Calculated properties

According to r²SCAN shifted to the HSE06 gap, monoclinic Ba4Ga2O7 in P21/c has a refractive index extrapolated to infinite wavelength of 1.87, a high-frequency dielectric constant of 3.51, an index of refraction at 589 nm of 1.91, an optical birefringence (λ → ∞) of 0.013, a birefringence Δn at 589 nm of 0.013 and an Abbe number V_d of 38.
According to r²SCAN shifted to the HSE06 gap, Ce2(CN2)NBr in Cmmm has a refractive index extrapolated to infinite wavelength of 2.31, a high-frequency dielectric constant of 5.35, an index of refraction at 589 nm of 2.83, an optical birefringence (λ → ∞) of 0.149, a birefringence Δn at 589 nm of 0.700 and an energy at which direct absorption first reaches 1 per micrometre of 1.99 eV.
At the r²SCAN+rVV10 shifted to the HSE06 gap level, Ca3MgTe4 in P4/mmm shows a refractive index extrapolated to infinite wavelength of 2.52, a high-frequency dielectric constant of 6.33, an index of refraction at 589 nm of 2.73, an optical birefringence (λ → ∞) of 0.004, a birefringence Δn at 589 nm of 0.014 and an energy at which direct absorption first reaches 1 per micrometre of 2.64 eV.
At the r²SCAN+rVV10 shifted to the HSE06 gap level, trigonal Mo3Se2S4 in P3m1 shows a refractive index extrapolated to infinite wavelength of 3.48, a high-frequency dielectric constant of 12.1, an index of refraction at 589 nm of 4.38, an optical birefringence (λ → ∞) of 0.817, a birefringence Δn at 589 nm of 1.675 and an energy at which direct absorption first reaches 1 per micrometre of 1.89 eV.
At the r²SCAN+rVV10 shifted to the HSE06 gap level, monoclinic Cu2CdGeTe3Se in Cm shows a refractive index extrapolated to infinite wavelength of 3.45, a high-frequency dielectric constant of 11.9, an index of refraction at 589 nm of 3.07, an optical birefringence (λ → ∞) of 0.236, a birefringence Δn at 589 nm of 0.055 and an energy at which direct absorption first reaches 1 per micrometre of 0.78 eV.
At the r²SCAN+rVV10 shifted to the HSE06 gap level, triclinic C20H24Cd2Cl4N2O4 in P-1 shows a refractive index extrapolated to infinite wavelength of 1.80, a high-frequency dielectric constant of 3.23, an index of refraction at 589 nm of 1.88, an optical birefringence (λ → ∞) of 0.304, a birefringence Δn at 589 nm of 0.392 and an Abbe number V_d of 9.1.
According to r²SCAN shifted to the HSE06 gap, rhombohedral SrGe(BO3)2 in R-3 has a refractive index extrapolated to infinite wavelength of 1.71, a high-frequency dielectric constant of 2.93, an index of refraction at 589 nm of 1.73, an optical birefringence (λ → ∞) of 0.065, a birefringence Δn at 589 nm of 0.069 and an Abbe number V_d of 67.
According to r²SCAN shifted to the HSE06 gap, trigonal LaPdIrO6 in P-31c has a refractive index extrapolated to infinite wavelength of 2.72, a high-frequency dielectric constant of 7.40, an index of refraction at 589 nm of 2.90, an optical birefringence (λ → ∞) of 0.336, a birefringence Δn at 589 nm of 0.665 and an energy at which direct absorption first reaches 1 per micrometre of 1.58 eV.
According to r²SCAN+U shifted to the HSE06 gap, α-quartz-type FePO4 in P3121 has a refractive index extrapolated to infinite wavelength of 1.71, a high-frequency dielectric constant of 2.91, an index of refraction at 589 nm of 1.75, an optical birefringence (λ → ∞) of 0.030, a birefringence Δn at 589 nm of 0.036 and an Abbe number V_d of 23. When FePO4 (phase not stated) is measured, the refractive index is 1.75 (at 589 nm, middle principal value).
According to r²SCAN+U shifted to the HSE06 gap, goethite (FeO(OH)) has a refractive index extrapolated to infinite wavelength of 2.08, a high-frequency dielectric constant of 4.31, an index of refraction at 589 nm of 2.16, an optical birefringence (λ → ∞) of 0.035, a birefringence Δn at 589 nm of 0.041 and an Abbe number V_d of 16. Experimentally, it has a refractive index of 2.393 (goethite, natural mineral) and a size of the birefringence of 0.14 (goethite, at 589 nm).
At the r²SCAN+U shifted to the HSE06 gap level, sarcopside-type Ni3(PO4)2 shows a refractive index extrapolated to infinite wavelength of 1.76, a high-frequency dielectric constant of 3.09, an index of refraction at 589 nm of 1.78, an optical birefringence (λ → ∞) of 0.063, a birefringence Δn at 589 nm of 0.068 and an Abbe number V_d of 52.
According to r²SCAN+rVV10 shifted to the HSE06 gap, orthorhombic Au(O2)F in C2221 has a refractive index extrapolated to infinite wavelength of 2.62, a high-frequency dielectric constant of 6.88, an index of refraction at 589 nm of 3.36, an optical birefringence (λ → ∞) of 0.749, a birefringence Δn at 589 nm of 0.895 and an energy at which direct absorption first reaches 1 per micrometre of 2.26 eV.